Calculated properties

## substitutional indium on an tantalum site in a-Ta39Al14N47, averaged over the different sites
RPBE on r2SCAN geometries results
remark: not checked against measurements; a learned potential made the glass; some hops don't start from their lowest state; sites were chosen for an easy hop of the host's atom
binding energy to a neighbouring Ta vacancy (positive if they attract): -0.07 eV
barrier to hop into a neighbouring Ta vacancy: 0.21 eV
activation energy of the vacancy hop relative to Ta's own (barrier difference less binding): -1.41 eV

## substitutional yttrium on an tantalum site in a-Ta50N32O18, averaged over the different sites
DFT (r2SCAN) results
remark: not checked against measurements; a learned potential made the glass; only 2 sites gave a value; sites were chosen for an easy hop of the host's atom
binding energy to a neighbouring Ta vacancy (positive if they attract): 0.44 eV
activation energy of the vacancy hop relative to Ta's own (barrier difference less binding): -1.91 eV

## substitutional ruthenium on an tantalum site in a-Ta50N32O18, averaged over the different sites
DFT (r2SCAN) results
remark: not checked against measurements; a learned potential made the glass; some hops differ from the host atom's; sites were chosen for an easy hop of the host's atom
binding energy to a neighbouring Ta vacancy (positive if they attract): -0.55 eV